Calculated properties

## ligand dissociation Al(acac)(CH<sub>3</sub>)<sub>2</sub>* → Al(acac)(CH<sub>3</sub>)* + CH<sub>3</sub>* on the Ni(111) surface, acac: acetylacetonate
harmonic transition-state theory on rev-vdW-DF2 results
remark: this method missed its lab check on barriers; DFT didn't follow the whole path
log10 of the reverse rate constant in s⁻¹ at 300 °C, per site at unit coverages: 4.4
reactive sticking coefficient at 300 °C (log10): 0.0

## Si<sub>0.75</sub>Ge<sub>0.25</sub>(001)/SiO<sub>2</sub> interface with Si<sub>0.75</sub>Ge<sub>0.25</sub> pseudomorphically strained to Si, Si dangling bond (backed by two Si and one Ge, a centre of the Pb family) with B in place of the Si near the interface, d<sub>int</sub> = 0.9 Å (in Si<sub>0.75</sub>Ge<sub>0.25</sub>, from interface #1)
r²SCAN results
remark: one site in one model; shallow levels aren't counted
q (E<sub>VBM</sub> ≤ E<sub>F</sub> ≤ E<sub>CBM</sub>, Si<sub>0.75</sub>Ge<sub>0.25</sub>): 0.00 e

## wurtzite gallium nitride (space group P6<sub>3</sub>mc), F<sub>N</sub>–P<sub>N</sub> center, charge +1, spin 1/2, about C1 symmetry, nucleus: N with 4 Ga at 1.92 to 1.96 Å, 3.43 Å from the atom with the most spin, mean of 2 alike
r²SCAN on HSE06 geometries results
remark: this charge is never the stable one; the sign means little, as η is near 1
e²Qq/h (¹⁴N): 0.33 MHz

## hexagonal lanthanum oxide (space group P-3m1), Hf<sub>La</sub>–O<sub>i</sub> center, charge 0, spin 1/2, about Cs symmetry, nucleus: La with 7 O at 2.33 to 2.92 Å, 5.27 Å from the atom with the most spin
HSE06 results
remark: this charge is never the stable one
Voronoi atomic spin population ρ: 0.000 electrons

## W (space group Pm-3n), C migration by the interstitial mechanism
r²SCAN+rVV10 on rescaled r²SCAN geometries results
remark: the same calculation in r2SCAN missed its lab check on diffusivities
E<sub>m</sub> (3D diffusion, without ZPE): 0.82 eV
migration energy E<sub>m</sub> for three-dimensional diffusion including r2SCAN ZPE: 0.79 eV

## In-Zn-O in the amorphous phase (In:Zn at. ratio 1:2), O atom (bonded to 4 Zn; 3.46 Å from the defect) at an O vacancy with one H 2.4 Å away (charge -1; as H on metal; the missing O was bonded to 2 In and 2 Zn; the metals nearest to the vacant site are In at 1.8 Å, Zn at 2.2 Å, In at 2.4 Å, Zn at 2.4 Å and Zn at 3.5 Å)
LAK on r²SCAN geometries results
remark: such values missed their lab check; a learned potential made the glass; it may ionize in a larger cell; metals trap two of the electrons, and in HSE06 such forms are almost never as stable as charge +1
NQCC C_Q for ¹⁷O: 1.90 MHz

## MoCl<sub>5</sub> adsorption complex on an isolated two-dimensional WSe<sub>2</sub> single layer, molecularly adsorbed at 0.66 per nm²
HSE06-D3//r²SCAN+rVV10 results
remark: not checked against measurements; the program warned about an electronic state; the gap nearly closes, so it's sensitive to the cell and method
adsorption energy, defined as E(adsorbate/surface) − E(surface) − E(free adsorbate): -0.88 eV

## Al(C2H5)3 adsorbed on Al-terminated Al3Ti(110) precovered with 7.1 CH3 per nm², 1.4 nm² cell
rev-vdW-DF2 results
remark: this method missed its lab check on clean surfaces; it may split as it lands; the layer has a lower arrangement that the search missed; the search may have missed a lower arrangement of the layer; the layer is metastable
energy of adsorption (negative = exothermic): -0.62 eV

## Si(100)-(2×1) slab with one OH at the same end of every dimer in a row and one H at the opposite end, C atom (in a molecule with no bond to the surface; bonded to 2 H and 2 C) of intact adsorbed EtCOOH, surface coverage 0.85 nm⁻²
r²SCAN+rVV10 results
remark: the surface is metastable, as it has a lower form; at best metastable, as a reacted form is lower
shortest C–H bond length: 1.09 Å
longest C–H bond length: 1.10 Å
minimum C–C bond length: 1.50 Å
d<sub>max</sub>(C–C): 1.52 Å
height above the topmost non-hydrogen atom of the adsorbate-free surface: 2.3 Å

## dissociation of adsorbed MoOF<sub>4</sub> into adsorbed MoOF<sub>3</sub> and F on Mo(321)
optB88-vdW//rev-vdW-DF2 results
remark: the same calculation in rev-vdW-DF2 missed its lab check; it probably has a faster way to split; no saddle, as the path falls straight to the products; further bonds break past the saddle
E<sub>max</sub>(proposed path) − E(adsorbed reactant): 0.02 eV
maximum energy along the proposed reaction path, relative to the gas-phase reactant: -4.44 eV

## hydroxylated monoclinic ZrO2(-111), with 4.5 bridging OH per nm², C atom (bonded to 3 H and Al; C-Al 1.99 Å) of intact adsorbed AlMe2(OiPr), coverage 0.75 per nm²
r²SCAN+rVV10 results
remark: a bond of the surface opens
d_C-H: 1.10 Å
height above the topmost non-hydrogen atom of the adsorbate-free surface: 1.4 Å

## diffusion of the interstitial C along the coincidence interface of NiAl(110) with Ru(0001), near-coincidence match 8:15, rotated through 30°, Ru layer strained in plane by -0.2% and -2.2%
r²SCAN results
remark: this method missed its lab check; an idealized interface
activation energy for migration along [001]: 1.91 eV
activation energy for migration along [1-10]: 1.27 eV
excess migration barrier over bulk for the easiest direction: 0.84 eV
migration barrier in the easiest direction minus the bulk's, plus the segregation energy: -1.53 eV

## interstitial gallium near the interface between amorphous SiO<sub>2</sub> and amorphous InGaZnO<sub>4</sub> in model 2, 2.3 Å into the amorphous SiO2 from interface 2, bonded to 5 O at charge +3, bonded to 1 O at charge +1, Fermi level at the VBM of amorphous InGaZnO4, against α-Ga
HISS results
remark: one site in one model; a hybrid's energy for a metal is a doubtful reference; not checked against measurements
ΔH<sub>f</sub> (q = +1): -2.59 eV

## gaseous Sr(allyl), name: (allyl)strontium
binary-encounter-Bethe (BEB) theory on G0W0 levels//ωB97X-D3(BJ) results
remark: this method missed its lab check
maximum total electron-impact ionization cross section: 14.2 Å²

## freestanding Hf<sub>0.5</sub>Zr<sub>0.5</sub>O<sub>2</sub> membrane with (100) faces and 6 cation layers, derived from the polar oIII polymorph (Pca2_1), P along c, Hf/Zr alternating planes, 1×2, bare, 2×Ga_Hf and 1×V_O per 51 Å² cell, dopants in cation layer 2 from the undoped film's lower-vacuum-level face
one-shot HSE06 on r²SCAN+rVV10 orbitals and geometries results
remark: not checked against measurements; the doped film is only metastable; the k-mesh can miss a band edge
ionization energy of the face with the higher pre-doping vacuum level: 8.37 eV
vacuum level minus VBM at the face whose vacuum level was lower before doping: 8.22 eV
χ, face with the higher vacuum level pre-doping: 3.25 eV
χ, face with the lower vacuum level pre-doping: 3.10 eV
calculated VBM–CBM gap (counting any surface states): 5.12 eV

## InAs(001)-β2(2×4), clean, reaction CBr4(g) → CBr3* + Br* (dissociative adsorption; CBr3 goes to the As atom and Br to the In atom) at a threefold atom at the trench's edge and the dimer atom that it bears (bare In and bare As), periodic surface cell, 2.96 nm²
rev-vdW-DF2//r²SCAN+rVV10 results
remark: not checked against measurements
precursor-state adsorption energy before reaction (negative = bound): -0.73 eV
energy change on going from the separated reactants to the product: -2.20 eV

## single Mo-for-Si substitution 2.8 Å deep in the Si/Ti-terminated C54-TiSi<sub>2</sub>(131) slab, shortest axis a, longest axis c
rev-vdW-DF2 results
remark: this method missed its lab check on pure metals
substitution energy of Mo for Si relative to bulk Mo and bulk Si: 1.27 eV
energy change on moving the impurity to this site from an equivalent site 4.6 Å below the surface: -0.42 eV

## a-InGaZnO (In:Ga:Zn = 2:3:1), Ga atom (bonded to 5 O; 3.98 Å from the defect) at an O vacancy holding one H (charge +1; as H on metal; the missing O was bonded to 1 In, 1 Ga and 1 Zn; nearest metals In at 1.7 Å, Zn at 2.1 Å, Ga at 2.4 Å, In at 3.2 Å and In at 3.4 Å)
r²SCAN results
remark: not checked against measurements; a learned potential made the glass; includes a lasting rearrangement of the glass; without the cell's charged background, about 0.2 eV higher per unit of positive charge; with the core hole its sign may differ
initial-state Ga 1s core-level binding energy shift relative to the Ga average in the defect-free film: -0.29 eV
initial-state Ga 1s core-level binding energy shift relative to the same atom in the defect-free structure: -0.01 eV

## ZnO (space group P63mc), Al on Zn's site at the threading screw (c-type) dislocation, Burgers vector [0001], line along [0001], lowest core structure found, one defect per 10.4 Å of line
HSE06 on r²SCAN geometries results
remark: the same calculation in r2SCAN missed its lab check in Si
dislocation binding energy of the defect with charge +1, positive if attractive: 0.30 eV

## reaction Ru(hfac)2(CO)2* → Ru(CF3C(O)CC(CF3)O)(hfac)(CO)2* + H* on Ru(0001) precovered with 13.2 Al per nm², 1.59 nm² cell, hfac: hexafluoroacetylacetonate
rev-vdW-DF2 results
remark: this method missed its lab check on clean surfaces' barriers; the barrier may be too high, as the path starts above the reactants' lowest state; the surface itself rearranges; the layer rearranges into a higher form than its reference, and a lower one may exist; the search may have missed a lower arrangement of the layer; the clean surface was searched harder than the layer
transition-state energy relative to that on the clean surface, both referenced to the gas phase: 1.13 eV

## Mn_3 on hydroxylated monoclinic HfO<sub>2</sub>(-111) (2.3 terminal, 2.3 bridging OH per nm²), lowest-energy flat-lying configuration
r²SCAN+rVV10 results
closest Mn···Mn contact within the cluster: 2.47 Å
d<sub>min</sub>(O_surf): 2.05 Å
net Bader charge of the cluster: 0.92 e
m<sub>s</sub> of the cluster (Hirshfeld, net): 4.9 μ_B
adhesion energy of the cluster to the support, without cluster relaxation energy (positive = attractive): 3.71 eV

## Os2Al3 (space group I4/mmm), free-standing 1.18 nm diameter [110] nanowire, 35 atoms per repeat, as Al21Os14
r²SCAN results
fraction of bulk bonds broken in the ideal cut (bond cutoff 3.2 Å): 23 %
fraction of undercoordinated atoms in the ideal bulk-cut structure: 69 %

## SiI<sub>2</sub>OCH<sub>3</sub>(ads) → CH<sub>3</sub>O(ads) + SiI<sub>2</sub>(ads) on ZrSi<sub>2</sub>(021) (Si termination, axis order c < a < b)
rev-vdW-DF2 results
remark: a lower path, on which other bonds change too, may exist
transition-state O–Si bond length for the bond being broken: 2.25 Å
absolute value of the transition-state imaginary frequency, frozen slab: 118 1/cm
net Bader charge of the adsorbate at the transition state: -1.00 e
ΔZPE‡ (forward): -0.05 eV

## 4H-silicon carbide, Al<sub>Si</sub>–B<sub>Si</sub> center, 4H polytype, charge -1, spin 1/2, on the hexagonal site of Si and the quasi-cubic site of Si, about Cs symmetry, nucleus: C with 1 B at 1.60 Å, 2 Si at 1.86 to 1.87 Å and 1 Al at 2.02 Å, 3.19 Å from the atom with the most spin
HSE06 results
A<sub>iso</sub>(¹³C): 14.6 MHz
¹³C anisotropic hyperfine parameter b (A∥ = a + 2b): 5.90 MHz
Voronoi atomic spin population ρ: 0.057 electrons
local s-channel spin population (PAW-sphere projection): 0.003 electrons
site-projected net spin of p character (PAW sphere): 0.033 electrons

## the product complex of the gas-phase ligand exchange SnH(CH3)3 + AlH3 → SnH2(CH3)2 + AlH2(CH3), singlet
r²SCAN-D4//ωB97X-D3(BJ) results
remark: not checked against measurements
relative enthalpy at 298 K (vs. separated reactants): -66.9 kJ/mol

## gaseous Sn(NH2)3, name: triamidotin
binary-encounter-Bethe (BEB) theory on G0W0 levels//ωB97X-D3(BJ) results
remark: not checked against measurements
σ<sub>ion</sub> (total, electron impact, 50 eV): 12.6 Å²
σ<sub>ion</sub> (total, electron impact, 70 eV): 13.1 Å²
σ<sub>ion</sub> (total, electron impact, 100 eV): 12.6 Å²
σ<sub>ion</sub> (total, electron impact, 200 eV): 9.83 Å²
σ<sub>ion</sub> (total, electron impact, 500 eV): 5.69 Å²
σ<sub>ion</sub> (total, electron impact, 1000 eV): 3.43 Å²

## Ge(100)-(2×1), with one SH and one H on each dimer, and every SH on the same side of the row, surface S atom (bonded to Ge, and to Si of the adsorbate; 0.1 Å above the adsorbate-free surface's top heavy atom) beside the adsorbed product of the step S-H* + SiH3(NiPr2) → S-SiH3* + HNiPr2, coverage 0.78 per nm²
HSE06 ΔSCF on r²SCAN+rVV10 geometries results
remark: its lab check passed, but had no case like this; the product may have lower forms
S 2p3/2 core-level binding energy (CLBE, from the surface's pre-adsorption vacuum level, aligned to one measured peak): 166.88 eV

## reaction of Sn(N(CH<sub>3</sub>)<sub>2</sub>)4 with Si<sub>2</sub>H<sub>6</sub> in the gas phase to give SnH(N(CH<sub>3</sub>)<sub>2</sub>)3 and CH<sub>3</sub>N(CH<sub>3</sub>)SiH<sub>2</sub>SiH<sub>3</sub>
ωB97X-D3(BJ) results
R_Sn–N (reacting bond in reactant 1): 2.01 Å
Mayer bond order of the reacting Sn-N bond in the first reactant: 0.87
Hirshfeld charge q_Sn in reactant 1: 0.66 e
length of the silicon–hydrogen bond that reacts in the second reactant: 1.49 Å
Mayer bond order of the second reactant's reacting silicon–hydrogen bond: 0.95
q<sub>Hirshfeld</sub>(Si) at the reaction site in reactant 2: 0.2 e

## H-decorated V_O near the interface of SiO<sub>2</sub> on the polar faces of 4H-polytype SiC, in a-SiO<sub>2</sub> 0.7 Å from interface 2, the C-face 4H-SiC(000-1)/a-SiO<sub>2</sub> interface
TASK results
remark: one site in one model; shallow levels aren't counted
equilibrium charge state for E<sub>F</sub> = E<sub>VBM</sub> of 4H-SiC: 1 e
stable defect charge in the n-type limit (E<sub>F</sub> = E<sub>CBM</sub>) of 4H-SiC: -1 e

## homogeneous gas-phase protolytic reaction between BCl(OH)<sub>2</sub> and H<sub>2</sub>O producing B(OH)<sub>3</sub> and HCl
transition-state theory with Eckart tunneling on ωB97M-V//ωB97X-D3(BJ) results
remark: this method missed its lab check on rates
log₁₀ of the rate coefficient in cm³ molecule⁻¹ s⁻¹ at 100 °C in the high-pressure limit: -20.2
log₁₀ of the rate coefficient in cm³ molecule⁻¹ s⁻¹ at 200 °C in the high-pressure limit: -18.7
log₁₀ of the rate coefficient in cm³ molecule⁻¹ s⁻¹ at 300 °C in the high-pressure limit: -17.7
log₁₀ of the rate coefficient in cm³ molecule⁻¹ s⁻¹ at 400 °C in the high-pressure limit: -16.9

## reaction Al(CH3)* + H* → Al* + CH4* on Al/Cu-terminated θ-CuAl2(101)
r²SCAN+rVV10//rev-vdW-DF2 results
remark: the same calculation in rev-vdW-DF2 missed its lab check
barrier height from the separately adsorbed reactants: 1.76 eV

## reaction Ni(CH2CHCH2)2* → Ni(CH2CHCH2)* + CH2CHCH2* on Ni-terminated δ-Ni2Si(100) (axes b < a < c) precovered with 2.9 N(CH3)2 per nm², cell cross-section 1.05 nm^2
rev-vdW-DF2 results
remark: this method missed its lab check on clean surfaces' barriers; the layer rearranges into a higher form than its reference, and a lower one may exist; the clean surface was searched harder than the layer; DFT didn't follow the whole path; it binds differently on the clean surface
transition-state energy relative to that on the clean surface, both referenced to the gas phase: 1.55 eV